First-principles data

PBEsol+DMFT run on Ni3Cu4 [C2/m], (001) surface, 10.4 Å film finished: highest long-lived on-site d-electron moment in the paramagnetic (PM) phase = 0.405 μ_B, maximum instantaneous local moment of a d shell = 1.008 μ_B, quasiparticle mass renormalization = 2.376
PBEsol+DMFT run on SnCr2Te4 [I41/amd], neutral V_{Sn}, 28 atoms per supercell finished: highest long-lived on-site d-electron moment in the paramagnetic (PM) phase = 3.593 μ_B, maximum instantaneous local moment of a d shell = 3.775 μ_B
PBEsol+DMFT run on TiAl3 (titanium trialuminide) [I4/mmm], Bi_{Ti} (site 2 of 2), doped with 12.5% bismuth finished: highest long-lived on-site d-electron moment in the paramagnetic (PM) phase = 0.164 μ_B, maximum instantaneous local moment of a d shell = 1.674 μ_B
PBEsol+DMFT run on FeIr2Rh(100) surface [I4/mmm], 3.8 Å thin film finished: highest long-lived on-site d-electron moment in the paramagnetic (PM) phase = 2.668 μ_B, maximum instantaneous local moment of a d shell = 2.873 μ_B
PBEsol+DMFT run on CoNiCu2 [P3m1] finished: highest long-lived on-site d-electron moment in the paramagnetic (PM) phase = 0.949 μ_B, maximum instantaneous local moment of a d shell = 1.637 μ_B, quasiparticle mass renormalization = 2.318
PBEsol+DMFT run on Nb8Co(100) surface [I4/mmm], 4.8 Å thin film finished: highest long-lived on-site d-electron moment in the paramagnetic (PM) phase = 0.843 μ_B, maximum instantaneous local moment of a d shell = 1.806 μ_B
PBEsol+DMFT run on Co [Fm-3m], Hf substituting for Co, 1 in 27 finished: highest long-lived on-site d-electron moment in the paramagnetic (PM) phase = 0.862 μ_B, maximum instantaneous local moment of a d shell = 1.657 μ_B
PBEsol+DMFT run on B2 CoFe finished: highest long-lived on-site d-electron moment in the paramagnetic (PM) phase = 2.403 μ_B, maximum instantaneous local moment of a d shell = 2.672 μ_B